{"formula": "Pb2HfO4", "sg": "#135", "case": "on the lattice of Sn2HfO4", "xc": "DFT-r2SCAN", "static permittivity": 16}